DFT results

| compound | method | remark | energy of adsorbed O [eV] |
|---|---|---|---|
| (111) surface of copper strained by +2% and held at 100 °C under a pressure of 10000 Pa | PBE | counted from water less hydrogen | 0.88 |
| (0001) surface of osmium strained by +2% and held at 400 °C under a pressure of 10000 Pa | PBE | counted from water less hydrogen | -0.21 |
| Pt/Ru(0001), 180 °C, 10000 Pa | PBE | counted from water less hydrogen | 1.87 |